An inhibitor layer of acetylacetone (enol) (bound by Hacac → C5H7O2* + ½ H2) on clean Ru(0001) (1.57 nm² surface unit cell) was studied in rev-vdW-DF2//r²SCAN+rVV10 (remark: r2SCAN+rVV10 missed its lab check on layers' densities and losses), where its saturation density of molecules, until sites are exhausted or further molecules bind over 1.9 eV more weakly than the first equals 3.2 molecules per nm².
An inhibitor layer of butanoic acid (bound by nPrCOOH + OH* → C4H7O2* + H2O) on amorphous HfO2 with 6.7×10¹⁴ OH/cm² (1.19 nm² surface unit cell) was studied in rev-vdW-DF2//r²SCAN+rVV10 (remark: r2SCAN+rVV10 missed its lab check on layers' densities and losses; one patch of a glass that a learned potential made), where its saturation density of molecules, until sites are exhausted or further molecules bind over 1.0 eV more weakly than the first equals 5.0 molecules per nm².
An inhibitor layer of pyrrole (bound by pyrrole → C4H4N* + ½ H2) on bare Mo(110) (1.54 nm² cell) was studied in rev-vdW-DF2//r²SCAN+rVV10 (remark: r2SCAN+rVV10 missed its lab check on layers' densities and losses; the full layer is unfavourable at 200 °C and 100 Pa), where its saturation density of molecules, until sites are exhausted or further molecules bind over 2.0 eV more weakly than the first equals 4.6 molecules per nm².
Within HSE06-D3(BJ)//r²SCAN+rVV10, an inhibitor layer of butylphosphonic acid (bound by BuPO3H2 + OH* → PC4H10O3* + H2O) on amorphous SiO2 with 4.1×10¹⁴ OH/cm² (1.45 nm² surface unit cell) (remark: r2SCAN+rVV10 missed its lab check on layers' densities and losses; one patch of a glass that a learned potential made; the reference surface relaxed to a lower form; the slab has a lower form) is found to have a saturation density of molecules, until sites are exhausted or further molecules bind over 0.6 eV more weakly than the first of 3.4 molecules per nm².
An inhibitor layer of butylphosphonic acid (bound by BuPO3H2 → BuPO3H2*) on H/O/TiN(111) with a full O layer on the next-layer N sites and an H:O ratio of 1:3, H sitting on O (1.62 nm² surface unit cell) was studied in RPBE//r²SCAN+rVV10 (remark: r2SCAN+rVV10 missed its lab check on layers' densities and losses), where its saturation density of molecules, until sites are exhausted or further molecules bind over 0.5 eV more weakly than the first equals 3.7 molecules per nm².
An inhibitor layer of iodoethane (bound by EtI + H* → C2H5* + HI) on amorphous Al2O3 with 7.2×10¹⁴ OH/cm² (1.11 nm² surface unit cell) was studied in HSE06-D3(BJ)//r²SCAN+rVV10 (remark: r2SCAN+rVV10 missed its lab check on layers' densities and losses; one patch of a glass that a learned potential made; the full layer is unfavourable at 200 °C and 100 Pa; the slab has a lower form), where its saturation density of molecules, until sites are exhausted or further molecules bind over 0.6 eV more weakly than the first equals 4.5 molecules per nm².
Within rev-vdW-DF2//r²SCAN+rVV10, an inhibitor layer of butyl(dimethylamino)dimethylsilane (bound by SiMe2(nBu)(NMe2) → SiC8H20N* + ½ H2) on clean W(110) (1.48 nm² surface unit cell) (remark: r2SCAN+rVV10 missed its lab check on layers' densities and losses) is found to have a saturation density of molecules, until sites are exhausted or further molecules bind over 1.5 eV more weakly than the first of 2.0 molecules per nm².
An inhibitor layer of ethanol (bound by EtOH → C2H5O* + ½ H2) on bare Cu(111) (1.48 nm² cell) was studied in optB88-vdW//r²SCAN+rVV10 (remark: r2SCAN+rVV10 missed its lab check on layers' densities and losses), where its saturation density of molecules, until sites are exhausted or further molecules bind over 0.5 eV more weakly than the first equals 5.4 molecules per nm².
An inhibitor layer of iodoethane (bound by EtI + H* → C2H5* + HI) on amorphous Si3N4 with 4.3 NH2 and 4.3 NH per nm² (1.16 nm² cell) was studied in r²SCAN+rVV10 (remark: this method missed its lab check on layers' densities and losses; one patch of a glass that a learned potential made; the full layer is unfavourable at 200 °C and 100 Pa; the slab has a lower form; this layer may not form), where its saturation density of molecules, until sites are exhausted or further molecules bind over 0.5 eV more weakly than the first equals 5.2 molecules per nm².